Task: estimate the r²SCAN+rVV10 result for initially bare CoSi2(111), ending in a Si-Co-Si trilayer, after adsorbing 0.9 O per nm² (1.10 nm² cell) (remark: from a provisional projection).
Answer: mean O–Co bond ICOHP for added O coordinated by 1 Co and 1 Si atoms -2.47 eV, mean ICOBI(O–Co) bond order, added O bonded to 1 Co and 1 Si 0.34, average O–Si ICOHP of added O atoms bonded to 1 Co and 1 Si -9.70 eV and mean O-Si bond order ICOBI for added O bonded to 1 Co and 1 Si 0.97